First-principles data

r2SCAN run on SrS2O6 (space group R3), sheet, 2 layers (remark: doubtful: the cells may differ in a second way, such as a distortion that only some of them made, so their differences needn't come from the stated change) finished: calculated direct gap Eg,dir = 6.421 eV
HSE06 run on rhombohedral SnSb2Te4 (space group R-3m) finished: calculated widest gap in the density of states around EF = 0.488 eV, calculated energy gap between occupied and unoccupied states = 0.488 eV
r2SCAN+D3(BJ) run on BaAu2SnS4 (space group I222), O substituting for S, 1 in 16 (remark: doubtful: it includes the strain energy of another functional's geometry) finished: substitutional energy = -0.58 eV
r2SCAN+rVV10 run on Na2AgAsS4 (space group I-4) finished: electron effective mass m* = 1.07 m0